With PET-OMat-S (machine-learned potential), we obtain for Ti4CrMoPt2 in P4/mmm a VRH shear modulus G of 57.74 GPa, an isotropic Young's modulus in the Voigt–Reuss–Hill (VRH) scheme of 155.9 GPa, a C11 of 264.0 GPa, a C12 of 125.9 GPa, a C13 of 122.1 GPa and a C33 of 289.8 GPa.